interface between MgAu and AlGaN₂(0001) by r2SCAN with HSE06 band edges (remark: this method failed its lab check) => electron injection barrier 2.06 eV, hole injection barrier 2.12 eV
interface between MoIr and Cd₂SeTe(110) by r2SCAN with HSE06 band edges (remark: this method failed its lab check) => electron injection barrier -0.32 eV, hole injection barrier 1.42 eV
film of Pm-3m ThTe(110) on P-4m2 AlInP₂(112) [zincblende (110)] by r2SCAN+rVV10 with HSE06 band edges (remark: this method failed a lab check: a barrier's change between two metals on one substrate) => electron injection barrier 0.19 eV, hole injection barrier 2.00 eV
film of Fm-3m TiC(100) on P4mm PbTiO₃(210) by r2SCAN+rVV10 with HSE06 band edges (remark: this method failed a lab check: a barrier's change between two metals on one substrate) => electron injection barrier 1.26 eV, hole injection barrier 1.59 eV
film of R32 Ni₃Se₂(10-11) on Pnnm CaBr₂(100) by r2SCAN+rVV10 with HSE06 band edges (remark: this method failed a lab check: a barrier's change between two metals on one substrate) => electron injection barrier 2.95 eV, hole injection barrier 2.93 eV
interface between Pd₂Ge and GaN(10-10) by r2SCAN with HSE06 band edges (remark: this method failed its lab check) => electron injection barrier 1.25 eV, hole injection barrier 1.91 eV
film of Pm-3m VIr₃(110) on Pna2₁ MgSiN₂(010) by r2SCAN+rVV10 with HSE06 band edges (remark: this method failed a lab check: a barrier's change between two metals on one substrate) => electron injection barrier 2.81 eV, hole injection barrier 2.78 eV
As in place of Si at the interface of C54-TiSi2(010) on Si(001), 1.35×10¹⁴ per cm² by r2SCAN meta-GGA (remark: an idealized interface; this method failed its lab check) => electron Schottky barrier height 0.27 eV, Φ_Bp 0.51 eV
V3Sn on CdTe(001) by r2SCAN with HSE06 band edges (remark: this method failed its lab check) => electron injection barrier -0.04 eV, hole injection barrier 1.28 eV
film of P-3m1 Ta₂C(0001) on R-3m RbHoO₂(0001) by r2SCAN+rVV10 with HSE06 band edges (remark: this method failed a lab check: a barrier's change between two metals on one substrate; 4f levels left out) => electron injection barrier 4.33 eV, hole injection barrier 0.73 eV
4H-SiC with an amorphous Y₀.₈Ga₀.₂O₁.₅ overlayer by r2SCAN with hybrid band edges (remark: a learned potential made the glass; this method failed a lab check: barrier for electrons) => electron injection barrier 0.037 eV
Si with an amorphous Mg₀.₆Al₀.₄O₁.₂ overlayer by r2SCAN with hybrid band edges (remark: a learned potential made the glass; this method failed its lab check) => electron injection barrier 1.496 eV, hole injection barrier 3.786 eV
GaN with an amorphous La₀.₉Ga₀.₁O₁.₅ overlayer by r2SCAN with hybrid band edges (remark: a learned potential made the glass; this method failed a lab check: barrier for electrons) => electron injection barrier 1.719 eV
film of Fm-3m CoSi₂(111) on Fm-3m CaF₂(111) by r2SCAN+rVV10 with HSE06 band edges (remark: this method failed a lab check: a barrier's change between two metals on one substrate) => electron injection barrier 3.08 eV, hole injection barrier 6.42 eV
TaMoN on InAlP2(001) by r2SCAN with HSE06 band edges (remark: this method failed its lab check) => electron injection barrier 1.11 eV, hole injection barrier 1.12 eV
Cmcm ZrSi2(010) on P2/c ScTaO4(110) by r2SCAN+rVV10 with HSE06 band edges (remark: this method failed a lab check: a barrier's change between two metals on one substrate) => electron injection barrier 1.17 eV, hole injection barrier 4.62 eV
interface between ScNiSi and 4H-SiC(000-1) by r2SCAN with HSE06 band edges (remark: this method failed its lab check) => electron injection barrier 1.37 eV, hole injection barrier 1.77 eV
interface between Pt₂Ge and AlGaN₂(10-10) by r2SCAN with HSE06 band edges (remark: this method failed its lab check) => electron injection barrier 1.87 eV, hole injection barrier 2.32 eV
interface between RhGe and AlGaN₂(0001) by r2SCAN with HSE06 band edges (remark: this method failed its lab check) => electron injection barrier 2.04 eV, hole injection barrier 2.15 eV
interface between Zr₃Au and 4H-SiC(000-1) by r2SCAN with HSE06 band edges (remark: this method failed its lab check) => electron injection barrier 1.15 eV, hole injection barrier 1.99 eV
Fm-3m Al(110) on C2/c VS4(010) by r2SCAN+rVV10 with HSE06 band edges (remark: this method failed a lab check: a barrier's change between two metals on one substrate) => electron injection barrier 1.00 eV, hole injection barrier 0.56 eV
interface between TiSi₂ and Si(100), with Ge segregated at the interface by r2SCAN with HSE06 band edges (remark: this method failed its lab check) => electron injection barrier 0.44 eV, hole injection barrier 0.68 eV
Pt(111)/Zr-terminated SrZrO₃(101) (orthorhombic perovskite structure) by r2SCAN+rVV10 with HSE06 band edges => electron injection barrier 2.82 eV
interface between Cu and Ge(111) by r2SCAN with HSE06 band edges => electron injection barrier 0.56 eV, hole injection barrier 0.09 eV [observed: Cu on Ge: Schottky barrier for electrons = 0.48 eV (300 K, n-type)]